formula & symmetry & case & theory & remark & result \\
\hline
Sc$_2$Fe$_9$Ga$_4$Si$_2$ & R-3m & (11-20) slab & r2SCAN & - & surface energy 2.01 J/m2 \\
LaCu$_5$Si & C2/m & without spin polarization & r2SCAN & - & volume 15.7 Å³/atom \\
TiW$_2$Mn$_2$ & R-3m & - & r2SCAN & - & largest atomic moment 2.75 μB; magnetisation 0.00 T; size of the spin polarisation at Fermi level 0.00 %; lead of parallel spins over the best other order -92 meV per magnetic atom \\
Heusler ScNi2Sn & Fm-3m & - & the RPA on formation and cohesion (on r2SCAN's orbitals) & from white Sn & formation energy by the RPA -0.58 eV per atom \\